| compound | space group | case | functional | remark | result |
|---|---|---|---|---|---|
| silver | No. 225 | suspended (100)-oriented film, 1.85 nm in thickness,, 9 atomic layers, 300 K, current along [001] | RPBE on rescaled r2SCAN geometries | not checked against measurements | ballistic conductance per width (Fermi level shifted by -0.2 eV) 18.6 G₀/nm; ballistic conductance per width (Fermi level shifted by -0.1 eV) 19.0 G₀/nm; ballistic conductance per width (Fermi level shifted by +0.1 eV) 18.6 G₀/nm; ballistic conductance per width (Fermi level shifted by +0.2 eV) 19.1 G₀/nm |
| low-density a-InGaZnO₄ (ρ = 5.24 g/cm³) | - | O atom (bonded to 1 In and 2 Zn; 3.75 Å from the defect) at an O vacancy (charge +2; the missing O was bonded to 1 In and 3 Zn; nearest metals In at 2.2 Å, Zn at 2.3 Å, Zn at 2.4 Å, Zn at 2.5 Å and Ga at 3.6 Å) | HSE06 on r2SCAN geometries | such values missed their lab check; a learned potential made the glass; includes a lasting rearrangement of the glass; the sign means little, as η is near 1 | quadrupole coupling C_Q of ¹⁷O 4.32 MHz |